Computed values

| compound | space group | method | remark | result |
|---|---|---|---|---|
| Cu2ZnSiTe2S2 | C2 | strained cells' stresses (r2SCAN+rVV10) | - | longitudinal elastic constant supplied to AMSET 115 GPa |
| O4SnTi | I41/amd | r2SCAN | - | magnetization M 0.0 μ_B/atom |
| Ag2La2Pd15 | R-3m | r2SCAN | - | electrical resistivity due to phonon scattering at 300 K in the direction of highest conductivity (r²SCAN plus any spin-orbit coupling correction) 55.34 micro-ohm cm |
| double perovskite MoNiO6Sr2 | I4/m | r2SCAN+U | without LO-TO splitting | highest-frequency Γ mode without LO–TO splitting 819 cm-1 |
| BiS6Y3 | P21/m | HSE06 | - | calculated band gap 2.0 eV |
| AlTe4Y5(110) surface | I4/m | r2SCAN | - | work function Φ 3.0 eV |
| Zn3Al24O40 | Cm | r2SCAN | - | formation energy per atom -3.1 eV/atom |
| SrNi3Ge2 | P63/mmc | r2SCAN | - | shear modulus 39 GPa; elastic modulus 104 GPa |